Computed values

* Ac2NiO4 in P4/nmm: r2SCAN+U+rVV10 calculated minimum vertical gap between the valence and conduction bands 2.62 eV